r²SCAN+rVV10 predicts that the band of the O-H stretch of hydrogen-bonded OH bonded to Si (one mode per cell) at the reacting site after the step O-H* + O-HfCl3* → (O)2HfCl2* + HCl (earlier: HfCl4 binds at O-H and loses Cl as HCl) on amorphous SiO<sub>2</sub> with 4.1 OH/nm² (cell area 1.5 nm²) (remark: one small patch, and a learned potential made the glass; the product may have lower forms) has a mean length of the stretching bonds of 0.972 Å, a Cartesian force constant between the bond's two atoms (along the bond) of 44.0 eV/Å² and a hydrogen-bond length from H to O of 1.80 Å. rev-vdW-DF2//r²SCAN+rVV10 predicts that the reaction ZnCl2* + DME(g) → ZnCl2(DME)* (DME = 1,2-dimethoxyethane) at a top Zn atom (originally bonded to 3 O) on clean wurtzite ZnO(10-10) surface (1.34 nm² surface cell) (remark: not checked against measurements; a state may be metastable) has a reaction energy of the ligand's uptake of -1.14 eV. r²SCAN+rVV10 predicts that 4H-SiC(0001), with one H on each top Si atom, after adsorbing 8.1 H per nm² (0.98 nm² surface cell) (remark: a rebuilt layer, which a real surface needn't reach; on the hexagonally stacked one of this polytype's two terraces) has a mean Bader charge before the modification (lifted surface C bonded to 2 H of the added atoms) of -2.89 e and a mean Bader charge after the modification (lifted surface C bonded to 2 H of the added atoms) of -0.77 e. RPBE//rev-vdW-DF2 gives *CH<sub>3</sub>N → *CH<sub>2</sub>N + *H on Mo<sub>5</sub>Si<sub>3</sub>(110) (Si-terminated) (remark: not checked against measurements) a reaction energy (each species adsorbed separately) of 0.39 eV.